{"compound": "OH-terminated amorphous Al2O3 (7.2 OH nm⁻²)", "system": "phenylphosphonic acid adsorbed, in-plane cell area 1.11 nm², pressure of the gas 10 Pa", "method": "transition-state theory on optB88-vdW//r2SCAN+rVV10", "remark": "not checked against measurements; includes a surface proton's move; one patch of a glass that a learned potential made; the slab has a lower form", "log10 of the equilibrium fractional coverage by the intact molecule, ignoring reactions (250 °C)": 0.0}
{"compound": "OH-terminated amorphous SiO2 (4.1 OH nm⁻²)", "system": "trimethoxy(propyl)silane adsorbed, in-plane cell area 1.45 nm², pressure of the gas 10 Pa", "method": "transition-state theory on r2SCAN+rVV10", "remark": "not checked against measurements; one patch of a glass that a learned potential made; the slab has a lower form", "log10 of the equilibrium fractional coverage by the intact molecule, ignoring reactions (250 °C)": -3.6}
{"compound": "clean W(110)", "system": "Mo(CO)6 adsorbed on a full inhibitor layer of thiophene (bound by thiophene → C4H4S*; 2.7 per nm²), in-plane cell area 1.48 nm², pressure of the gas 10 Pa", "method": "transition-state theory on optB88-vdW//r2SCAN+rVV10", "remark": "not checked against measurements; with estimated vibrations", "log10 of the equilibrium fractional coverage by the intact molecule, ignoring reactions (250 °C)": -6.6}
{"compound": "bare Ru(0001)", "system": "bis(ethylcyclopentadienyl)ruthenium adsorbed on a full inhibitor layer of 1,2-ethanedithiol (bound by ethanedithiol → C2H5S2* + ½ H2; 3.2 per nm²), 1.57 nm² cell, gas at 10 Pa", "method": "transition-state theory on rev-vdW-DF2//r2SCAN+rVV10", "remark": "not checked against measurements; with estimated vibrations", "log10 of the equilibrium fractional coverage by the intact molecule, ignoring reactions (250 °C)": -8.8}
{"compound": "amorphous Si3N4 with surface densities of 4.3 NH2 and 4.3 NH per nm²", "system": "HfI4 adsorbed on a full inhibitor layer of butanal (bound by butanal → C4H8O*; 0.9 per nm²), in-plane cell area 1.16 nm², pressure of the gas 10 Pa", "method": "transition-state theory on rev-vdW-DF2//r2SCAN+rVV10", "remark": "not checked against measurements; one patch of a glass that a learned potential made; the slab has a lower form; with estimated vibrations", "log10 of the equilibrium fractional coverage by the intact molecule, ignoring reactions (250 °C)": -1.0}
{"compound": "OH-terminated amorphous HfO2 (6.7 OH nm⁻²)", "system": "MoO2Cl2 adsorbed on a full inhibitor layer of butanethiol (bound by BuSH + OH* → C4H9S* + H2O; 3.3 per nm²), less one molecule per cell,, in-plane cell area 1.19 nm², pressure of the gas 10 Pa", "method": "transition-state theory on rev-vdW-DF2//r2SCAN+rVV10", "remark": "not checked against measurements; one patch of a glass that a learned potential made; with estimated vibrations", "log10 of the equilibrium fractional coverage by the intact molecule, ignoring reactions (400 °C)": -6.7}
{"compound": "clean TiN(100)", "system": "tetrakis(dimethylamido)molybdenum adsorbed on a full inhibitor layer of bis(dimethylamino)dimethylsilane (bound by SiMe2(NMe2)2 → SiC4H12N* + C2H6N*; 1.1 per nm²), in-plane cell area 1.78 nm², pressure of the gas 10 Pa", "method": "transition-state theory on r2SCAN+rVV10", "remark": "not checked against measurements; its electronic state is in doubt; with estimated vibrations", "log10 of the equilibrium fractional coverage by the intact molecule, ignoring reactions (250 °C)": -8.2}
{"compound": "bare Mo(110)", "system": "isopropoxodimethylaluminium adsorbed, 1.12 nm² cell, gas at 10 Pa", "method": "transition-state theory on optB88-vdW//r2SCAN+rVV10", "remark": "not checked against measurements", "log10 of the equilibrium fractional coverage by the intact molecule, ignoring reactions (250 °C)": 0.0}